Calculations on Cu3Al (P63/mmc) (-1.5% biaxial strain in the (10-10) plane) with r2SCAN meta-GGA yield a volume of 11.9 Å³/atom.